First-principles data

cesium potassium thallium chloride (CsKTl2Cl8) in I-4 by r2SCAN+rVV10 → valence-band separation E_v1 − E_v2 0.00 eV
RbPb2IO6 in P21/c by r²SCAN → valence-band separation E_v1 − E_v2 0.00 eV
potassium lithium titanium oxide (KLi3TiO4) in P-1 by r²SCAN → valence-band separation E_v1 − E_v2 0.01 eV
rubidium lithium niobium oxide (RbLi6NbO6) in R-3m by r²SCAN → valence-band separation E_v1 − E_v2 0.14 eV
Ag2GeSeS2 in Cmc2_1 by r²SCAN → valence-band separation E_v1 − E_v2 0.03 eV
C10H6N2O2 in P-1 by r2SCAN+rVV10 → valence-band separation E_v1 − E_v2 0.23 eV
Er3CuSiS7 in P6_3 by r²SCAN → valence-band separation E_v1 − E_v2 0.00 eV
YAuOSe in P21 by r²SCAN → valence-band separation E_v1 − E_v2 0.00 eV